r²SCAN+rVV10 predicts that O on Se's site in rhombohedral Bi2Se3 in R-3m (on the 6c site with 3 Bi neighbours at a mean 2.85 Å) has a distance from the O atom to its nearest neighbour, Bi (charge 0) of 2.29 Å and a displacement of the O atom from the lattice site (charge 0) of 0.92 Å.